Calculated properties

When Ag4TeS5 [I4/m] is calculated with LDA (VWN), the density of states within about 0.4 eV of the Fermi level is 0.464 states/eV per atom.
When Sb(Sn) (next to 3 Ag and 6 Lu) in LuAgSn [P31m] (1 of 9 replaced) is calculated with HSE06, the density of states within about 0.4 eV of the Fermi level is 0.179 states/eV per atom.
When Cu2VSe3S [Cm] is calculated with r²SCAN+D3(BJ), the density of states within about 0.4 eV of the Fermi level is 0.584 states/eV per atom and the energy of mixing from Cu2VS4 and Cu2VSe4 in the P-42m structure is -2.897 meV/atom.
When Cd substituting for Ag in AgAl4 [I4/mmm] (1 in 5) is calculated with WC (remark: doubtful), the density of states within about 0.4 eV of the Fermi level is 0.356 states/eV per atom.
We ran SG4 on TiNb₂Si₃Ge₃ [C2] and found that its density of states within about 0.4 eV of the Fermi level is 0.302 states/eV per atom and its energy of mixing from TiNb2Ge6 and TiNb2Si6 in the C222 structure is 20.27 meV/atom.
We ran vdW-DF-cx on P(S) (next to 3 Mo) in MoTaS₄ [P6̄m2] (1 of 16 replaced) and found that its density of states within about 0.4 eV of the Fermi level is 0.471 states/eV per atom.
When a neutral Ni-on-Hf antisite (14-fold site) in HfPdNiAl [P-6m2] (32-atom cell) is calculated with r²SCAN+rVV10, the density of states within about 0.4 eV of the Fermi level is 0.535 states/eV per atom.
When Hf(Ti) (site 1 of 2) in ordered Zr₀.₂₅Ti₀.₇₅N [Pmmm] (1 of 12 replaced) is calculated with PBEsol, the density of states within about 0.4 eV of the Fermi level is 0.389 states/eV per atom.
We ran r²SCAN+rVV10 on TiMo3S5Se3 [Cm] and found that its density of states within about 0.4 eV of the Fermi level is 0.294 states/eV per atom.
We ran OFR2 on V(Pt)⁰ in Mo₆PtAg [Pm3̄] (32-atom supercell) and found that its density of states within about 0.4 eV of the Fermi level is 0.913 states/eV per atom.
When In(Mg)⁰ in Mg₂In₃ [R3̄m] (35-atom supercell) is calculated with r2SCAN, the density of states within about 0.4 eV of the Fermi level is 0.345 states/eV per atom.
When La3GaO [Pm-3m] is calculated with PBEsol, the density of states within about 0.4 eV of the Fermi level is 0.690 states/eV per atom.
When Ir₂Si [Pnma] is calculated with r2SCAN, the density of states within about 0.4 eV of the Fermi level is 0.448 states/eV per atom.
When ZrPd₅As [P4/mmm] is calculated with optB86b-vdW, the density of states within about 0.4 eV of the Fermi level is 0.374 states/eV per atom.
We ran HSE06 on In(Pd) in Ti₆PdAu [Pm3̄] (1 of 4 replaced) and found that its density of states within about 0.4 eV of the Fermi level is 0.695 states/eV per atom.
We ran BEEF-vdW on Ni₆Zn₂C [P4/mmm] and found that its density of states within about 0.4 eV of the Fermi level is 0.605 states/eV per atom.